third transition state in the aqueous cleavage of the Si-Si bond of SiF3-SiH2OH (a cluster model of silicon) by F⁻, 3 further explicit waters, etchant at 1 mol/L, associative path; at this point: 4 H transfers | B3LYP-D4/C-PCM | Si–Si(leaving group) distance 6.069 Å | imaginary frequency magnitude 414 cm⁻¹
second transition state in the aqueous oxidation of the Si-Si bond of Si(OH)3-SiH2F (a cluster model of silicon) by peracetic acid, 3 further explicit waters, etchant at 1 mol/L, multistep oxidation; at this point: Si-O forms, Si-Si breaks and O-O breaks | B3LYP-D4/C-PCM | Si–Si(leaving group) distance 2.392 Å | imaginary frequency magnitude 333 cm⁻¹ | interatomic distance r(Si-O) for the developing bond 2.235 Å | attack angle relative to the bond to the leaving group 47 deg
silicon cluster SiH$_2$F-SiH$_3$, first transition state of aqueous Si-Si bond oxidation by H$_2$SO$_5$, 3 further explicit waters, etchant at 1 mol/L, its parts already together, multistep oxidation; at this point: Si-O forms and H transfer | B3LYP-D4/C-PCM | Si–Si(leaving group) distance 2.359 Å | imaginary frequency magnitude 111 cm⁻¹ | interatomic distance r(Si-O) for the developing bond 1.881 Å | attack angle relative to the bond to the leaving group 95 deg
the intermediate in the aqueous oxidation of the Si-Si bond of Si(SiH3)3-SiH3 (a cluster model of silicon) by peracetic acid with HF, 3 further explicit waters, etchant at 1 mol/L, its parts already together, multistep oxidation; at this point: with the bond whole | B3LYP-D4/C-PCM | Si–Si(leaving group) distance 2.361 Å